DFT results

DFT-LDA run on rocksalt EuTe [#225] finished: spin moment of Eu = 6.77 μB [experiment: ordered moment = 6.94 μB (NaCl type, for Eu, extrapolated to 0 K)]
r2SCAN+D4 run on Ba2EuSbO6 [Fm-3m] finished: spin moment of Eu = 5.89 μB
revPBE+D3 run on KEuSiS₄ [#4] finished: spin moment of Eu = 6.36 μB
DFT (PBE) run on Eu₃S₄ [#220] finished: spin moment of Eu = 6.44 μB
DFT (PBE) run on rocksalt EuSe finished: spin moment of Eu = 6.79 μB [experiment: ordered moment = 6.96 μB (NaCl type, for Eu, extrapolated to 0 K)]
LAK run on rocksalt EuO finished: spin moment of Eu = 6.73 μB [experiment: ordered moment = 6.9 μB (rock salt, for Eu)]
revPBE run on EuSe₂ [#140] finished: spin moment of Eu = 6.77 μB
revPBE+D3 run on Eu9MgB20O41S2 [P63/m] finished: spin moment of Eu = 6.34 μB